| formula | space group | method | remark | result |
|---|---|---|---|---|
| SiO₂/HfO₂ (amorphous, oxide dipole layer with Tb/Sr = 75/25) | - | r2SCAN | a learned potential made the glass | V_t shift -0.628 V; increase in total thickness (Δd) 2.59 Å; energy per cation with respect to the bulk crystalline oxide -0.351 eV |
| Cu5Ag4 | I4/mmm | r2SCAN | - | shear modulus 32 GPa; E 88 GPa |
| dinickel nitride | #123 | r2SCAN | - | shear modulus 85 GPa; E 229 GPa |
| niobium-germanium(100)/polar orthorhombic zirconia(100) interface | - | r²SCAN+rVV10 | - | minimum atom–atom distance between film and substrate 2.19 Å; interfacial dipole shift -0.333 eV |